BaFe2Se3 (space group Pm), (100) surface, ending in Se over Ba, Se and 2 Fe and, on the other side, ending in Se over Ba by r²SCAN+rVV10 → mean specific surface energy 0.38 J/m², average of the principal surface stresses (mean of both faces, tension positive) -0.1 N/m
AlSiP3 (space group Pnma), vacancy on the Al sublattice, in the growth that favours it most by r²SCAN with HSE06 band edges (remark: further charges may be stable) → defect formation energy with E_F halfway between the VBM and CBM 2.59 eV